We ran DD-PBE0 on HSE06 geometries on S_{N}–V_{Ga} in wurtzite GaN (space group P63mc) (charge 0, spin 1, about C1 symmetry, nucleus: N with 3 Ga at 1.93 to 1.94 Å, with the most spin, mean of 2 alike) and found that its ¹⁴N isotropic hyperfine coupling constant is 17.2 MHz, its nitrogen-14 anisotropic hyperfine parameter (A∥ − a)/2 is 19.1 MHz, its ¹⁴N NQCC is 4.03 MHz and its site spin magnetisation (Voronoi-cell integration) is 0.827 electrons.

We ran HSE06 on the Pt_{Al} defect in 2H-AlN (charge -1, spin 1, about Cs symmetry, nucleus: N with 4 Al at 1.90 to 1.91 Å, 3.05 Å from the atom with the most spin) and found that its ¹⁴N isotropic hyperfine coupling constant is 6.50 MHz, its nitrogen-14 anisotropic hyperfine parameter (A∥ − a)/2 is 1.03 MHz, its site spin magnetisation (Voronoi-cell integration) is 0.044 electrons, its l = 0 projected spin population in the atom's PAW sphere is 0.005 electrons and its integrated p spin density inside the atomic PAW sphere is 0.026 electrons.

We ran r²SCAN on HSE06 geometries on the Ti_{B} defect in c-BN (charge -1, spin 1, about Td symmetry, nucleus: N with 3 B at 1.49 Å and 1 Ti at 1.89 Å, 1.89 Å from the atom with the most spin, mean of 4 alike) (remark: in a test radical the isotropic part was over 25% off the all-electron value) and found that its ¹⁴N isotropic hyperfine coupling constant is -1.93 MHz and its nitrogen-14 anisotropic hyperfine parameter (A∥ − a)/2 is -0.02 MHz.

When the Pd_{Si} defect in β-Si3N4 (charge -1, spin 3/2, about Cs symmetry, nucleus: N with 2 Si at 1.68 Å and 1 Pd at 1.95 Å, 1.95 Å from the atom with the most spin) is calculated with DD-PBE0 on HSE06 geometries (remark: the ground state is unsure), the ¹⁴N isotropic hyperfine coupling constant is 13.2 MHz, the nitrogen-14 anisotropic hyperfine parameter (A∥ − a)/2 is -3.12 MHz, the ¹⁴N NQCC is -1.46 MHz and the site spin magnetisation (Voronoi-cell integration) is 0.367 electrons.